Ac3O4I (P4/mmm) was studied in r2SCAN, where its calculated least direct gap with spin-orbit coupling equals 3.35 eV.